Within r2SCAN meta-GGA, Al1 C3 Nb4 (space group P6₃/mmc) is found to have a lattice parameter a of 3.142 Å and a lattice parameter c of 24.28 Å. In experiments on Al1 C3 Nb4 (P63/mmc), a = 3.13, c = 24.12 Å. Within GGA-PBEsol, a neutral Ga-on-P antisite in Ga3AlPAs3 (space group Pmm2) (32-atom cell) (remark: doubtful) is found to have a net spin magnetic moment per cell of 0.295 μ_B and a largest on-site spin moment of 0.043 μ_B. A neutral mercury antisite on the cadmium site (HgCd) (next to 2 S and 2 Te) in ordered Cd₀.₅Hg₀.₅S₀.₂₅Te₀.₇₅ (space group Pmm2) (32-atom cell, from the pure elements) was studied in GGA-PBEsol, where its defect formation energy equals 0.65 eV. Rhodium on the tantalum site (RhTa) (site 1 of 2) in Bi1 O4 Ta1 (space group P1̄) (1 in 4) was studied in MACE-MPA-0 (machine-learned potential), where its substitution energy equals 8.59 eV. Br5 Fr2 Nb1 Se1(100) surface (space group I4mm) (3.8 Å film) was studied in r2SCAN+SOC (remark: doubtful: it includes the strain energy of another functional's geometry), where its surface energy γ equals 0.12 J m-2. The (11-20) surface of LaTaSi3 (space group P63/mmc) (12.4 Å film) was studied in r2SCAN meta-GGA, where its surface energy γ equals 1.70 J m-2. Mg2NiPdO6 (space group R3) was studied in r2SCAN meta-GGA (remark: doubtful: two programs disagree under PBEsol), where its hole effective mass m_h* harmonically averaged over directions equals 4.073 mₑ. A neutral platinum vacancy (VPt) (site 2 of 4) in In1 Pt9 Ti2 (space group P4/mmm) (24-atom cell) was studied in r2SCAN meta-GGA, where its mean outward displacement of first-shell atoms from the defect site equals -0.040 Å and its max. displacement of host atoms equals 0.069 Å. Within PET-OMAD-S (machine-learned potential), H6 Li1 Na2 Rh1 (space group Fm3̄m) is found to have a V/N of 9.4 Å^3/atom. Within PET-OMat-S (machine-learned potential), Rh substituting for Cu in CuCNS (space group P63mc) (1 in 8) is found to have a substitution energy of 1.65 eV. Within r2SCAN+SOC, palladium on the platinum site (PdPt) in Cu3 Pt3 Ti2 (space group R32) (1 in 12) (remark: doubtful: it includes the strain energy of another functional's geometry) is found to have a substitution energy of 0.51 eV. Ag6 Co3 Ni5 Ru2 (space group P1) was studied in r2SCAN meta-GGA, where its near-Fermi-level density of states (DOS, window half-width ≈ 0.4 eV) equals 0.854 states/eV per atom, its DOS spin polarization near E_F equals -58.17 % and its largest on-site spin moment equals 2.078 μ_B. A neutral gold vacancy (VAu) in Au2 Cu1 Mg3 Y3 (space group P31m) (27-atom cell) was studied in r2SCAN meta-GGA, where its mean outward displacement of first-shell atoms from the defect site equals 0.031 Å and its max. displacement of host atoms equals 0.057 Å. Within HSEsol, Nb1 V4 W5(110) surface (space group P4/mmm) (8.7 Å film) is found to have an electron work function of 5.01 eV. Within r2SCAN meta-GGA, a (100)-oriented slab of Co2 Sc2 Zn1 (about 10 Å thick (on the ordered crystal's own axes), with Ni for the outermost Co) is found to have an electron work function of 3.86 eV. Within r2SCAN meta-GGA, LiAg4Cu (space group Amm2) is found to have a near-Fermi-level density of states (DOS, window half-width ≈ 0.4 eV) of 0.274 states/eV per atom. A neutral O vacancy (site 2 of 6) in CdSnO2 (space group Pm) (24-atom cell, from the pure elements) was studied in vdW-DF2, where its defect formation energy equals 3.33 eV. Within r2SCAN meta-GGA, a neutral gallium antisite on the arsenic site (GaAs) in As1 Ga4 N1 P2 (space group P4̄m2) (32-atom cell) (remark: doubtful: the moment doesn't fit the electron count, so bands are partly filled on this k-mesh) is found to have a net spin magnetic moment per cell of 0.667 μ_B and a largest on-site spin moment of 0.093 μ_B. Within HSE06 hybrid DFT, a (101̄0)-oriented slab of Ag2 Cr1 O2 (about 10 Å thick) is found to have a computed E_gap of 0.00 eV. The (101) surface of ZrTa2Al4 (space group I4/mmm) (12.6 Å film) was studied in r2SCAN meta-GGA, where its near-Fermi-level density of states (DOS, window half-width ≈ 0.2 eV) equals 0.500 states/eV per atom. Within r2SCAN+SOC, Ag4 Ti1(100) surface (space group I4/m) (9.6 Å film) is found to have a near-Fermi-level density of states (DOS, window half-width ≈ 0.2 eV) of 0.705 states/eV per atom. Within r2SCAN meta-GGA, Fe substituting for Ni in Sr2NiCuSb2 (space group P-6m2) (1 in 4) is found to have a DOS spin polarization near E_F of 10.08 %, a net spin magnetic moment per cell of 2.666 μ_B and a largest on-site spin moment of 3.059 μ_B. Within r2SCAN+SOC, ordered Ba₀.₅Sr₀.₂₅Ca₀.₂₅(112̄0) surface (space group R3m) (4.2 Å film) (remark: doubtful: it includes the strain energy of another functional's geometry) is found to have a surface energy γ of 0.39 J m-2. Within rVV10, Te substituting for S (site 2 of 3) in Sn4Ge4S3Se5 (space group Pm) (1 in 6) is found to have a substitution energy of 0.70 eV. Molybdenum on the arsenic site (MoAs) in As1 Mg1 Na1 O4 (space group I4̄) (1 in 5) was studied in r2SCAN meta-GGA (remark: doubtful: the result may have an error that comes from the set-up or the analysis), where its largest on-site spin moment equals 0.539 μ_B. Gallium on the gold site (GaAu) (6-fold site) in Au3 Sb2 (space group P2₁/c) (1 in 18) was studied in GGA-PBEsol, where its substitution energy equals -0.32 eV. Within r2SCAN+SOC, antimony on the germanium site (SbGe) (next to 2 Ge and 2 Sn) in Ge5 Si2 Sn5 (space group Pm) (1 in 10) (remark: doubtful: it includes the strain energy of another functional's geometry) is found to have a substitution energy of 0.44 eV. Mo2 Nb2 Si10 Ta1 (space group Fmmm) was studied in r2SCAN+SOC, where its near-Fermi-level density of states (DOS, window half-width ≈ 0.4 eV) equals 0.263 states/eV per atom. Within HSE06 hybrid DFT, a neutral Sc-on-In antisite in Sc4In2AlN7 (space group C2/m) (42-atom cell, from the pure elements) (remark: doubtful: it includes the strain energy of another functional's geometry) is found to have a defect formation energy of -4.82 eV. Ca2 Hf1 O4(100) surface (space group Pbam) (11.4 Å film) was studied in GGA-PBEsol, where its computed minimum direct energy gap equals 2.697 eV. Silicon on the bismuth site (SiBi) in Ag4 Bi1 Sb1 (space group F4̄3m) (1 in 4) was studied in GGA-PBEsol, where its near-Fermi-level density of states (DOS, window half-width ≈ 0.4 eV) equals 0.381 states/eV per atom. Mg1 Se2 Zr1 (space group P6₃/mmc) was studied in SG4 (remark: doubtful: the gap is so narrow that the bands may be inverted), where its m_e* equals 0.57 mₑ.